Simulation summary

4H-silicon carbide (P63mc), Co_Si defect, 4H polytype, hexagonal silicon site, q = -2, 3 unpaired spins / PBEsol (remark: from a small supercell, whose images affect the defect strongly) / on-site IFC of Co (softest axis) 13.9 eV/Å² / on-site IFC of Co (intermediate axis) 13.9 eV/Å² / largest eigenvalue of the on-site force-constant matrix of Co 14.0 eV/Å²
sapphire (aluminum oxide), Co_Al defect, charge state q = 0 / r2SCAN / on-site IFC of Co (softest axis) 31.2 eV/Å² / on-site IFC of Co (intermediate axis) 32.9 eV/Å² / largest eigenvalue of the on-site force-constant matrix of Co 32.9 eV/Å²
diamond cubic Si (Fd-3m), Co on Si's site, charge +1 / PBEsol (remark: from a small supercell, whose images affect the defect strongly; sensitive to a small gap between the defect's levels) / Co self-force constant (same in all directions) 13.4 eV/Å²
indium gallium zinc oxide (R3m), Co_Ga defect, chemically ordered model, uncharged defect, 2 unpaired e⁻ / PBEsol / on-site IFC of Co (softest axis) 19.5 eV/Å² / on-site IFC of Co (intermediate axis) 19.5 eV/Å² / largest eigenvalue of the on-site force-constant matrix of Co 20.1 eV/Å²